Within r2SCAN+rVV10, the band of the torsion of OH bonded to Si (one mode per cell) at the reacting site after the step O-HfCl3* + MeNH2 → O-HfCl2(NHMe)* + HCl (earlier: HfCl4 binds at O-H and loses Cl as HCl) on α-cristobalite SiO₂(101) with a single-silanol density of 4.9 nm⁻² (cell area 1.6 nm²) (remark: such values missed their lab check in r2SCAN+rVV10; the product may have lower forms) is found to have a harmonic wavenumber of 854 cm-1 and a harmonic wavenumber with D in place of H of 617 cm-1. Within PBEsol, the band of the wag of NH2 bonded to Hf and Si (the 3rd highest in wavenumber of 3 such; one mode per cell) at the reacting site after the step N-H* + HfCl4 → N-HfCl3* + HCl on β-Si₃N₄(0001) with 6.0 NH₂/nm² and 6.0 NH/nm² (cell area 1.5 nm²) (remark: such values missed their lab check in r2SCAN+rVV10; the product may have lower forms; less sure, as it couples to atoms that were held) is found to have a harmonic wavenumber of 703 cm-1. C on O's site in HfO2 [Pca21] (charge +3, at a 4-fold site of O, C1 symmetry, local vibrational mode: the highest of 2) was studied in r2SCAN (remark: its lab check passed, but had no case like this), where its harmonic wavenumber equals 1050 cm-1, its harmonic wavenumber (¹³C in place of ¹²C at the defect's C) equals 1026 cm-1 and its harmonic wavenumber (¹⁸O in place of ¹⁶O at an O 1.40 Å from the defect's C) equals 1036 cm-1. Within r2SCAN, Li on Ga's site next to Mn on Ga's site in wurtzite GaN [P63mc] (charge 0, Cs symmetry, local vibrational mode: the 3rd highest of 7, mostly of atoms other than the defect's Li, in a phonon gap) (remark: its lab check passed, but had no case like this) is found to have a harmonic wavenumber of 493 cm-1 and a harmonic wavenumber (⁶Li in place of ⁷Li at the defect's Li) of 495 cm-1. Within r2SCAN+rVV10, the band of the bend of OH bonded to two Zn (one mode per cell) at the reacting site before the step O-H* + SiH3(NiPr2) → O-SiH3* + HNiPr2 on amorphous InGaZnO4 with 6.9 OH per nm² (1.2 nm² cell) (remark: such values missed their lab check in r2SCAN+rVV10; one small patch, and a learned potential made the glass) is found to have a harmonic wavenumber of 769 cm-1 and a harmonic wavenumber with D in place of H of 579 cm-1.